Calculated properties

low quartz (SiO₂), F–Zr defect pair (F_O–Zr_Si) / HSE06 / binding energy (positive if they attract) (F_O(+1) + Zr_Si(0) → F_O–Zr_Si(+1)) 1.06 eV / binding energy (positive if they attract) (F_O(-1) + Zr_Si(0) → F_O–Zr_Si(-1)) 0.91 eV
BiInTeS2 (P21/m), Mg on In's site / HSE06 / transition level above valence band (+1/-1) 0.37 eV / transition level below conduction band (+1/-1) 1.24 eV
triclinic Y₁₁Gd₅O₂₄ (P1), (01-1) surface, YO₂-terminated, with O beneath, from the bulk band edges / r2SCAN / electron affinity 0.75 eV
ErCoSi (Pnma), (100) surface, ending in Si over Co / r2SCAN / work function 4.67 eV
tetragonal GaInCu₂Te₄ (I-4), (110) surface, CuInTe₂-terminated, with Te beneath, from the bulk band edges / HSE06 / electron affinity 3.93 eV
Y2Rh3Ge (R-3m), (10-11) surface, ending in Rh over Y and, on the other side, ending in Y over Rh2Ge / r2SCAN / mean surface energy 1.74 J/m² / mean tensile surface stress averaged over directions 3.0 N/m
orthorhombic Ti₃B₄ (Immm), dilute limit of Cu doping / r2SCAN (remark: it replaces B) / heat of solution at saturation 2.07 eV / change of volume 9.0 Å³ per solute atom
c-BN, C–O defect pair (C_B–O_N) / HSE06 (remark: C_B–O_N(-3) has rearranged away from the named sites; some electrons of C_B–O_N(-3) may be the host's own) / binding energy (positive if they attract) (Fermi level at the conduction band's bottom) 2.16 eV
orthorhombic CaBa₂F₆ (Immm), (001) surface, terminated by a half-occupied layer of CaF₂, with 2 F beneath, from the bulk band edges / r2SCAN / electron affinity 0.20 eV
orthorhombic HfO₂ (Pca2₁), interstitial Ni atom (Niᵢ) / DD-RSH-CAM / transition level above valence band (-1/-2) 6.38 eV / transition level below conduction band (-1/-2) 0.80 eV
tetragonal MnWTa₄ (P4/mmm), (100) surface, terminated by a half-occupied layer of Ta₂W, with Ta₂Mn beneath / r2SCAN / outer atoms move out from slab middle (Ta) -0.33 Å / outer atoms move out from slab middle (W) -0.18 Å
4H-AlN, N self-interstitial (Nᵢ) / r2SCAN with HSE06 band edges (remark: further charges may be stable) / transition level above valence band (0/-1) 2.78 eV / transition level below conduction band (0/-1) 2.53 eV
BaRhGa (P4/nmm) / r2SCAN+rVV10 / nearest neighbours (Rh–Ga) 2.51 Å / nearest neighbours (Ba–Rh) 3.29 Å
Ge, substitutional Sn impurity (Sn_Ge) / HSE06 / net spin moment (charge 0) 0 μB
malayaite (SnCaSiO₅), (110) surface, O-terminated, with CaSiO beneath / r2SCAN / surface energy 1.31 J/m²
SrW₀.₆₅Mo₀.₃₅O₄ (I4₁/a), random-alloy phase / r2SCAN / mixing energy 0.1 meV/atom / interaction parameter 0.002 eV per shared site / density 5.76 g/cm³ / volume above Vegard's law 0.0 %
tetragonal Sn₂O₅S (P-42₁c), In on the Sn site (In_Sn), on the 8e position, fractional coordinates 0.02, 0.29, 0.76 / DD-RSH-CAM / transition level above valence band (+3/+1) 1.70 eV / transition level below conduction band (+3/+1) 4.12 eV / transition level above valence band (+1/-1) 2.78 eV / transition level below conduction band (+1/-1) 3.04 eV
V-phase AlSc₂Si₂, (100) surface, terminated by a half-occupied layer of Al, with Si beneath / r2SCAN / surface energy 1.40 J/m²
tetragonal ordered Mg₀.₅Zn₁.₅Hf (P4/mmm), (100) surface, terminated by a half-occupied layer of Zn, with MgHf₂ beneath / r2SCAN / work function 3.97 eV
La21Mn8Sn7C12 (Fm-3m), (111) surface, ending in La over Mn and, on the other side, ending in Mn over 3 C / r2SCAN / mean surface energy 0.91 J/m² / mean tensile surface stress averaged over directions 1.1 N/m
orthorhombic TaLaO₄, (010) surface, O-terminated, with La beneath / r2SCAN / outer atoms move out from slab middle (O) -0.11 Å
hexagonal AlMgLa₃S₇ (P6₃), (11-20) surface, La-terminated, with LaS₂ beneath, from the bulk band edges / HSE06 / electron affinity 1.42 eV
cubic ordered Ga₀.₈₇₅Al₀.₁₂₅P (F-43m), P-on-Al antisite defect (P_Al), in the growth limit that most favours this defect / r2SCAN with HSE06 band edges / formation energy with Fermi level at valence band top (charge +2) -0.33 eV / formation energy with Fermi level at valence band top (charge +1) 0.68 eV / formation energy with Fermi level at valence band top (charge 0) 2.02 eV / formation energy with Fermi level at valence band top (charge -1) 3.98 eV / formation energy with Fermi level at valence band top (charge -2) 6.31 eV
trigonal CaAs₂O₆ (P-31m), O self-interstitial (Oᵢ), in the growth limit that most favours this defect / r2SCAN with HSE06 band edges / formation energy with Fermi level in mid gap 3.33 eV